r²SCAN ΔSCF on r²SCAN+rVV10 geometries predicts that a Ti atom (in Br3Ti; bonded to 3 Br, and to 3 Ni and Si of the surface) of reacted TiBr4 (split into Br3Ti (on Ni and Si) and Br (on Si)) on bare NiSi(010), in the setting Pnma, whose b is the shortest axis (coverage 0.89 per nm²) (remark: its lab check passed, but had no case like this; the thin slab distorts; the surface is metastable, as it has a lower form; its calibration, in a metal, may not carry over; other products may be lower; less sure for a transition metal in a compound) has a Ti 2p3/2 core-level binding energy (CLBE, Fermi-level reference, aligned to one measured peak) of 454.85 eV.
rev-vdW-DF2 gives the band of the O-H stretch of OH bonded to Hf and O (one mode per cell) at the reacting site after the step O-HfCl3* + H2O2 → O-HfCl2(OOH)* + HCl (earlier: HfCl4 binds at O-H and loses Cl as HCl) on alpha-cristobalite SiO₂ (101) surface carrying 4.9 × 10¹⁴ single silanols/cm² (1.6 nm² supercell) (remark: the product may have lower forms) an average length of the stretching bonds of 0.984 Å.
harmonic transition-state theory on RPBE//rev-vdW-DF2 predicts that the reaction CH3OH* → CH3* + OH* on Mo/Si-terminated tetragonal MoSi2(110) has a log10 of the forward rate constant in s⁻¹ at 200 °C of -2.0, a log10 of the forward rate constant in s⁻¹ at 300 °C of 0.8, a log10 of the forward rate constant in s⁻¹ at 400 °C of 2.7, a log10 of the reverse reaction rate per site in s⁻¹ at unit coverages and 300 °C of -3.5 and a log10 of the fraction of gas-phase collisions with the surface that lead to reaction at 300 °C of -13.5.
transition-state theory on HSE06-D3(BJ)//r²SCAN+rVV10 with a CCSD(T) cluster correction predicts that the reaction Si-N-H* + AlCl3 → Si-N-AlCl2* + HCl (next cycle's ligand exchange; following N-H* + SiCl4 → N-SiCl3* + HCl and then N-SiCl3* + NH3 → N-SiCl2(NH2)* + HCl and then N-SiCl2(NH2)* + NH3 → N-SiCl(NH2)2* + HCl and then N-SiCl(NH2)2* + NH3 → N-Si(NH2)3* + HCl; the grafted Si is bonded to one NH of the surface) on (0001) surface of β-Si₃N₄ covered with NH₂ (6.0 nm⁻²) and NH (6.0 nm⁻²) (1.50 nm² surface cell) (remark: r2SCAN+rVV10 missed its lab check on barriers; the products lie above the transition state) has a base-10 logarithm of the forward reaction rate constant (s⁻¹) from the adsorbed complex at 100 °C of 0.8, a base-10 logarithm of the forward reaction rate constant (s⁻¹) from the adsorbed complex at 200 °C of 3.2, a base-10 logarithm of the forward reaction rate constant (s⁻¹) from the adsorbed complex at 300 °C of 4.8 and a base-10 logarithm of the forward reaction rate constant (s⁻¹) from the adsorbed complex at 400 °C of 5.9.
PBEsol ΔSCF on r²SCAN geometries gives the Cl–Na complex (ClS–NaZn) in sphalerite (zinc(II) sulfide) (charge 0, atom: Na with 1 Cl at 2.55 Å and 3 S at 2.56 Å, part of the defect) (remark: such values missed their lab check, which had only other elements) a Na 1s binding energy minus that of sodium substituting for zinc in charge state -1 of 0.88 eV.
ωB97M-V/C-PCM//B3LYP-D4 gives Ti–N bond cleavage in Ti(OH)₃-NHTi(OH)₃ (a cluster model of an oxidized titanium nitride surface) by HF₂⁻ in aqueous solution (3 additional explicit waters, etchant concentration 1 mol/L, via initial coordination of the entering group to the metal) (remark: this method missed its lab check; includes the metal's uptake of water; the metal may hold too few waters; forms with a further bridge, which can be much lower, were left out) a Gibbs free energy of the reactant complex relative to the separated reactants at 25 °C of -37.6 kJ/mol, a Gibbs free energy of the first transition state (Ti-F bond formation) relative to the separated reactants at 25 °C of -36.1 kJ/mol, a G_rel of the 1st intermediate (intact bond, new metal-bound group other than H2O, T = 25 °C, referenced to separated reactants) of -68.3 kJ/mol, a G_rel(TS2) at 25 °C (Ti–F bond making, isolated reactants = 0) of -53.2 kJ/mol and a ΔG‡ for Ti-N bond cleavage via TS3 measured from the separated reactants at 25 °C of -80.4 kJ/mol.
harmonic transition-state theory on rev-vdW-DF2 predicts that the reaction Ru(acac)2(CO)2* → Ru(acac)(CO)2* + acac* on Al-terminated RuAl(100) precovered with 22.3 Ru per nm² (1.61 nm² cell, acac: acetylacetonate) (remark: this method missed its lab check on clean surfaces' barriers; the program warned about an electronic state; the search may have missed a lower arrangement of the layer; DFT didn't follow the whole path; may be too fast, as any rise to the separated fragments isn't counted) has a log10 of the forward rate constant in s⁻¹ at 200 °C of 7.9, a log10 of the forward rate constant in s⁻¹ at 300 °C of 8.8, a log10 of the forward rate constant in s⁻¹ at 400 °C of 9.4 and a log10 of the fraction of gas-phase collisions with the surface that lead to reaction at 300 °C of 0.0.
RPBE on rescaled r²SCAN geometries predicts that Br trapped at a vacancy of Ni in Ni3Al (space group Pm-3m) (Br next to 8 Ni and 4 Al, including the vacancy's formation, Br taken from Br2 gas, removed Ni referred to the pure element) (remark: not checked against measurements; run without spin, though r2SCAN would give the crystal moments) has a solution energy E_sol excluding zero-point energy of 2.86 eV and a solution energy including r2SCAN zero-point energy of 2.87 eV.
HSE06 predicts that the Si–Sn complex (SiHf–SnHf) in monoclinic hafnium dioxide (charge -1, spin 1/2, about C1 symmetry, nucleus: O with 3 Hf at 2.16 to 2.21 Å, 1 Sn at 2.28 Å and 1 O at 2.48 Å, 2.28 Å from the atom with the most spin) (remark: this charge is never the stable one) has a ¹⁷O A-tensor eigenvalue of smallest magnitude of -103 MHz, a ¹⁷O HFC principal value A_ii (second largest in magnitude) of -104 MHz, a ¹⁷O A-tensor eigenvalue of largest magnitude of -156 MHz and an A_iso^core(¹⁷O) of 13.0 MHz.
RPBE//rev-vdW-DF2 predicts that H₂O₂(ad) → 2 OH(ad) on Ir(111) (CO precoverage: 7.8 nm⁻²) (1.03 nm² surface supercell) (remark: the layer rearranges into a higher form than its reference, and a lower one may exist; any barrier to entering the layer is left out) has an E_TS relative to the gas-phase reactant of 0.70 eV.
r²SCAN+rVV10//rev-vdW-DF2 gives SiH3CH3 adsorbed on Si-terminated TaSi2(10-12) precovered with 6.5 I per nm² (1.53 nm² cell) (remark: the same calculation in rev-vdW-DF2 missed its lab check on clean surfaces; the surface itself rearranges; an adsorbed state may be short-lived) an adsorbate binding energy (negative = attractive) of -0.28 eV.
LDA predicts that GaN in the flat-layer P6_3/mmc-type hexagonal structure (planarity imposed), 33.3% of cation sites occupied by Lu (epitaxially strained to the (0001) plane of the wurtzite phase at -2% biaxial strain, single Ga₃₂Lu₁₆N₄₈ SQS) (remark: not checked against measurements) has a lattice parameter a of 3.260 Å and a cell length c of 5.373 Å.